zirconium titanate (ZrTiO4) (#115) by r2SCAN => a-axis lattice constant 3.495 angstrom, lattice constant c 5.198 angstrom, ρ_calc 5.310 g/cm3, mean nearest-neighbour distance 1.987 angstrom [lab value: ZrTiO4 (orthorhombic, Pbcn): density = 5.15 g/cm³ (theoretical density from unit cell)]
Sr2AsF (#123), -3% biaxial strain in the (001) plane by PBEsol => a-axis lattice constant 4.848 angstrom, lattice constant c 4.109 angstrom, ρ_calc 4.628 g/cm3, mean nearest-neighbour distance 2.612 angstrom, minimum distance from As to its nearest neighbors 3.177 angstrom, longest center-to-vertex distance in the As coordination polyhedron 3.177 angstrom
AgCd (Pm-3m) by LDA => a-axis lattice constant 3.270 angstrom, ρ_calc 10.46 g/cm3, mean nearest-neighbour distance 2.832 angstrom [lab value: a = 3.33 Å (β', CsCl type, 298 K)]
yttrium monoaluminate (YAlO3) (#167), +1% biaxial strain in the (0001) plane by PBEsol => a-axis lattice constant 5.309 angstrom, lattice constant c 12.53 angstrom, ρ_calc 5.337 g/cm3, mean nearest-neighbour distance 1.968 angstrom, minimum distance from O to its nearest neighbors 1.900 angstrom, longest center-to-vertex distance in the O coordination polyhedron 1.900 angstrom [lab value: unstrained YAlO3 (perovskite, Pnma): density = 5.37 g/cm³ (single crystal)]